Simulation summary

With PBEsol on HSE06 geometries, we obtain for the Ca_Ga defect in monoclinic gallium sesquioxide (charge 0, spin 1/2, on the Ga site with 6 O at a mean 2.00 Å, about C1 symmetry, nucleus: Ga with 6 O at 1.93 to 2.08 Å, 3.51 Å from the atom with the most spin) (remark: the isotropic part lacks core polarization) an isotropic ⁶⁹Ga hyperfine coupling a of -14.8 MHz and an axial ⁶⁹Ga hyperfine coupling b (A∥ = a + 2b) of 0.34 MHz. Calculations on Cd_Ga–Sc_Ga in alpha-gallium mononitride (charge 0, spin 1/2, about Cs symmetry, nucleus: Ga with 4 N at 1.94 to 1.95 Å, 4.37 Å from the atom with the most spin, mean of 2 alike) with DD-PBE0 on HSE06 geometries (remark: the isotropic part lacks core polarization) yield an isotropic ⁶⁹Ga hyperfine coupling a of -11.4 MHz and an axial ⁶⁹Ga hyperfine coupling b (A∥ = a + 2b) of 0.81 MHz.